Calculated properties

Ta2CSe2 (P-3m1) by r²SCAN+rVV10 → colour CIELAB (L*) 65, colour CIELAB (a*) 9, colour CIELAB (b*) 3, colour CIELAB (C*) 10
NiRhF6 (R-3) by r²SCAN+U → gap slope with pressure -8.3 meV/GPa, calculated gap slope with log volume 0.35 eV, calculated least direct gap slope with log volume 0.38 eV, log moment slope with log volume -0.01, hydrostatic bulk modulus 42.4 GPa
Ni6CuZn5 (Immm) by r²SCAN → absorption of a small sphere in water (400 to 700 nm) 24 μm²/μm³, absorption of a small sphere in water (700 to 1350 nm) 5.0 μm²/μm³
Ca2ZnBiAs (P21/m) by r²SCAN shifted to the HSE06 gap+SOC → refractive index at long wavelengths 3.47, electronic permittivity 12.0, refractive index at 589 nm 3.93, birefringence at long wavelengths 0.769, birefringence at 589 nm 0.793, onset of direct absorption at 1 per μm 0.76 eV
Tb2AuAl6Si4 (R-3m) by r²SCAN → permittivity at 633 nm (ε1) 7.0, permittivity at 633 nm (ε2) 21
Ca2Ni3PtAs4 (P-4m2) by r²SCAN → reflectance (450 nm) 36 %, reflectance (550 nm) 47 %, reflectance (633 nm) 59 %, reflectance (650 nm) 61 %
Y2MgFeC (P4/mmm) by r²SCAN → elastic constant (C11) 180 GPa, elastic constant (C12) 19.5 GPa, elastic constant (C13) 34.1 GPa, elastic constant (C33) 196 GPa, elastic constant (C44) 51.6 GPa, elastic constant (C66) 20.7 GPa
KAg2CuCl6 (P1) by HSE06 → calculated band gap 0.00 eV
ScNiPdAl (F-43m) by r²SCAN → interband ε2 (0.5 eV) 31, interband ε2 (0.75 eV) 27, interband ε2 (1 eV) 33, interband ε2 (1.25 eV) 26, interband ε2 (1.5 eV) 10, interband ε2 (2 eV) 7.8
TbB3O6 (C2/c) by r²SCAN (remark: 4f levels left out) → calculated least direct gap slope with log volume -5.94 eV, hydrostatic bulk modulus 124 GPa
Fe5RuAl6 (P2/m) by r²SCAN → magnetic moment 0.00 μB/atom
RbLiMnSe2 (I-4m2) by r²SCAN+SOC → magnetic anisotropy constant 0.14 MJ/m³, magnetic anisotropy energy 0.11 meV per magnetic atom